Computed values

DFT-r2SCAN gives a neutral Ga vacancy in Fe7Ga (space group I4/mmm) (32-atom cell) an average displacement of first-nearest-neighbor atoms away from the defect site of -0.136 Å and a displacement d_max of the most displaced host atom of 0.136 Å.
DFT-PBEsol predicts that CoCuLuP₂ (space group I-4m2) (remark: without LO-TO splitting) has a maximum zone-center phonon frequency (no LO-TO splitting) of 439 cm-1.
DFT-HSE06 gives Rb4KF5 (space group I4/m) (remark: doubtful) a hole conductivity effective mass (directional harmonic mean) of 2.848 mₑ.
DFT-PBEsol gives neutral antisite arsenic on the phosphorus sublattice (As_P) (next to 4 Al) in Al₃GaP₂As₂ (space group P3m1) (32-atom cell, μi = μi(pure element)) an energy of formation of 0.28 eV.